DFT results

At the MACE-MPA-0 (machine-learned potential) level, WCu5PtNi intermetallic (I4mm, tetragonal) shows a formation energy of 0.15 eV atom⁻¹.
According to DFT-PBEsol, Mg2InSbO6 (R3, rhombohedral) has a formation energy of -2.07 eV atom⁻¹.
According to DFT-PBEsol, TiNi3Si4 (Pmc21) has a formation energy of -0.55 eV atom⁻¹.
At the DFT (r2SCAN) level, V2WSiGe5 (P1, triclinic) shows a formation energy of -0.07 eV atom⁻¹.